- Mg2ZnSe2Te (space group I-4m2): PET-OMat-S (machine-learned potential) incompressibility 44 GPa
- HfOsCoGa (space group #216): DFT (PBEsol) incompressibility 221 GPa